DFT results

According to HSE06, MgBeZn2S4 (space group I-42m, tetragonal) has a theoretical band gap of 4.2 eV.